| Crystal | System | Theory | Remark | Vertical ionization energy [eV] | Adiabatic ionization energy [eV] | Adiabatic electron affinity [eV] | Anion vertical detachment energy [eV] |
|---|---|---|---|---|---|---|---|
| gaseous SnCl2(PMe3) | name: dichloro(trimethylphosphine)tin | PBE0-D3(BJ)//ωB97X-D3(BJ) | not checked against measurements | 8.23 | 7.80 | 0.76 | 2.03 |